Computed values

With r2SCAN, we obtain for InRhSc2 (P4/mmm) a compression modulus of 94 GPa.
Calculations on MoReS6Ta (P1) with r2SCAN+rVV10 yield a compression modulus of 57 GPa.
With r2SCAN, we obtain for Co4Fe3Ge (Im-3m) a compression modulus of 200 GPa.
With r2SCAN, we obtain for Cu12Ga3Ge (Pmm2) a compression modulus of 148 GPa.
Calculations on Rb2PtC2 (P-3m1) with r2SCAN yield a compression modulus of 40 GPa.
With r2SCAN, we obtain for Bi3NbO36Ta12 (P1) a compression modulus of 90 GPa.
Calculations on Ca3In2Br8 (C2/m) with r2SCAN+rVV10 yield a compression modulus of 17 GPa.
With r2SCAN+rVV10, we obtain for CaCs2Se2 (Ibam) a compression modulus of 19 GPa.
With r2SCAN, we obtain for Bi2RhSr (Immm) a compression modulus of 63 GPa.
Calculations on AlTiZn2 (P4/mmm) with r2SCAN yield a compression modulus of 116 GPa.
Calculations on As2HgSn (I-42d) with r2SCAN+rVV10 yield a compression modulus of 58 GPa.
Calculations on Hf2TaGe2 (P4/mbm) with r2SCAN yield a compression modulus of 165 GPa.
With r2SCAN, we obtain for O8W3 (Cmmm) a compression modulus of 293 GPa.
With r2SCAN, we obtain for Mg3MnNi8 (R3m) a compression modulus of 143 GPa.
Calculations on SbSc3Te2 (Immm) with r2SCAN yield a compression modulus of 67 GPa.
Calculations on N2OTi2 (P1) with r2SCAN yield a compression modulus of 231 GPa.
With r2SCAN, we obtain for CaCuIn5 (P4/mmm) a compression modulus of 52 GPa.
With r2SCAN+rVV10, we obtain for half-Heusler BiNiY (F-43m) a compression modulus of 91 GPa.
Calculations on BLaNi2Pt (Imma) with r2SCAN yield a compression modulus of 139 GPa.
Calculations on IrLa2O6 (P212121) with r2SCAN yield a compression modulus of 115 GPa.
Calculations on N6Y5Zr (C2/m) with r2SCAN yield a compression modulus of 185 GPa.
Calculations on AgCa2O6Sb (P21/m) with r2SCAN+rVV10 yield a compression modulus of 126 GPa.
Calculations on Sr5La5CuNi4O20 (P1) with r2SCAN+U yield a compression modulus of 145 GPa.
Calculations on La4O12Ti3 (R-3) with PBEsol yield a compression modulus of 165 GPa.